DFT results

Calculations on HfAsTe (Immm) with DFT-r2SCAN yield an As quadrupolar coupling constant CQ (absolute value) of 181 MHz, a highest NQR transition frequency for As of 91.1 MHz, a Vzz at the Te nucleus of 8.07 ×10²¹ V/m² and a quadrupole asymmetry parameter for tellurium of 0.03.
With DFT-r2SCAN, we obtain for La4Ir2S (C2/m) a number of electrons in occupied 5d states per La atom of 2.0, a lanthanum 5d band centre (filled states only, Fermi level at zero) of -2.50 eV, a number of electrons in occupied 4f states per La atom of 0.2, a lanthanum 4f band centre (filled states only, Fermi level at zero) of -2.39 eV, a number of electrons in occupied 5d states per Ir atom of 8.0 and an iridium 5d band centre (filled states only, Fermi level at zero) of -2.64 eV.
Calculations on Mg4Ga2Bi (I-4m2) with DFT-r2SCAN yield a Vzz at the Mg nucleus of 1.13 ×10²¹ V/m², a quadrupole asymmetry parameter for magnesium of 0.26, a Mg quadrupolar coupling constant CQ (absolute value) of 5.44 MHz, a highest NQR transition frequency for Mg of 1.61 MHz, a Vzz at the Bi nucleus of -31.8 ×10²¹ V/m² and a quadrupole asymmetry parameter for bismuth of 0.47.
Calculations on TaRu3Si2 (P4/mmm) with DFT-r2SCAN yield a bulk modulus K of 277 GPa.
Calculations on CsOCN (Ima2) with DFT-r2SCAN yield a splitting of the top two valence bands of 0.00 eV.
Calculations on YbB2O4Cl (P-1) with DFT-r2SCAN yield a Vzz at the Cl nucleus of -5.60 ×10²¹ V/m², a quadrupole asymmetry parameter for chlorine of 0.76, a Cl quadrupolar coupling constant CQ (absolute value) of 11.1 MHz and a highest NQR transition frequency for Cl of 6.04 MHz.
Calculations on FePdO4 (I41md) with DFT-r2SCAN yield a mean local plus induced spin moment per Fe atom of 3.98 Bohr magnetons.
Calculations on ZrOF2 (Pnna) with r2SCAN shifted to the HSE06 gap yield a photon energy at which the direct absorption coefficient reaches 1 μm⁻¹ of 6.32 eV, a theoretical E_onset − Eg of 0.00 eV, a photon energy at which the direct absorption coefficient reaches 10 μm⁻¹ of 6.37 eV, a 589 nm absorption coefficient due to k-conserving transitions of 0.00 per μm and an ideal PCE at 0.5 μm absorber thickness (direct transitions only) of 0.0 %.